Experiment gives MnTe2 (pyrite, Pa-3) an ordered moment of 5 μB (for Mn). LDA predicts that trigonal manganese ditelluride (MnTe2) [P-3m1, No. 164] has a near-Fermi-level density of states (DOS, window half-width ≈ 0.2 eV) of 0.774 states/eV per atom, a Fermi velocity averaged over the Fermi surface of 3.215 10⁵ m/s, a spin polarization around the Fermi energy of -51.08 %, a maximum site-projected spin moment of 2.259 μ_B, a Voigt–Reuss–Hill shear modulus of 19.71 GPa and a Hill Young's modulus EH of 51.53 GPa.
HSE06 predicts that tetragonal Si4CGe3 [P-4m2, No. 115] has a near-Fermi-level density of states (DOS, window half-width ≈ 0.2 eV) of 0.015 states/eV per atom.
WC predicts that MgSc3Mn2 [P4/mmm] has a near-Fermi-level density of states (DOS, window half-width ≈ 0.2 eV) of 1.237 states/eV per atom, a spin polarization around the Fermi energy of -62.29 % and a maximum site-projected spin moment of 1.880 μ_B.
HSE06 gives orthorhombic Zr2N [Pnnm, No. 58] a near-Fermi-level density of states (DOS, window half-width ≈ 0.2 eV) of 0.350 states/eV per atom.